Task: estimate the Stillinger-Weber (force field) result for Cd2Hg2SeTeS2 [Cm].
Answer: Cd2Hg2SeTe3–Cd2Hg2SeS3 mixing energy (P3m1 endmembers as reference) 9.345 meV atom⁻¹